Computed values

1. Ag8Al3 in C2/m, (0 0 1) facet, 10.1 Å film: DFT (PBEsol) surface energy γ 1.30 J m-2
2. CuSbSe in Pnma, (0 1 0) facet, 6.1 Å film: r²SCAN+D3(BJ) surface energy γ 0.53 J m-2
3. CaCu2GeSe4 in I-42m, (1 0 0) facet, 15.2 Å film: DFT (PBEsol) surface energy γ 0.65 J m-2
4. LaAg2Sn in P63/mmc, (10-10) facet, 12.4 Å film: HSE06 hybrid DFT (remark: doubtful: it includes the strain energy of another functional's geometry) surface energy γ 0.97 J m-2
5. BeZn2Te3 in Imm2, (1 0 0) facet, 6.3 Å film: DFT (PBEsol) surface energy γ 0.39 J m-2
6. Y4AuAl3 in P4/mmm, (1 1 0) facet, 7.6 Å film: DFT (PBEsol) surface energy γ 1.23 J m-2
7. V2GeO6 in C2/m, (1 0 0) facet, 20.6 Å film: MACE-MPA-0 (machine-learned potential) surface energy γ 0.48 J m-2
8. Nb2MoCo in Fm-3m, (1 1 0) facet, 8.8 Å film: optPBE-vdW (remark: doubtful: it includes the strain energy of another functional's geometry) surface energy γ 2.37 J m-2
9. La2SbTe3 in P4/nmm, (1 0 0) facet, 6.6 Å film: DFT-LDA (remark: doubtful: it includes the strain energy of another functional's geometry) surface energy γ 0.96 J m-2
10. Ti6WAl5 in Cmmm, (0 1 0) facet, 6.2 Å film: DFT (PBEsol) surface energy γ 1.93 J m-2
11. Ca3Sn in P63/m, (10-11) facet, 12.4 Å film: r²SCAN+D3(BJ) surface energy γ 0.97 J m-2
12. HfSiO4 in I41/amd, (110) surface, 7.0 Å film: r2SCAN meta-GGA surface energy γ 1.53 J m-2
13. MnFe2Ni in P4mm, (1 1 0) facet, 6.9 Å film: HISS (remark: doubtful: it includes the strain energy of another functional's geometry) surface energy γ 0.49 J m-2
14. Pd5Au4Ag2 in P-1, (1 0 0) facet, 14.3 Å film: HSE06 hybrid DFT (remark: doubtful: it includes the strain energy of another functional's geometry) surface energy γ 1.41 J m-2
15. La3FeAl3Si2 in P-62m, (10-10) facet, 12.2 Å film: r²SCAN+rVV10 surface energy γ 1.21 J m-2
16. Ta4ZnGaC2 in P-6m2, (11-20) surface, 6.2 Å film: DFT (PBEsol) surface energy γ 2.90 J m-2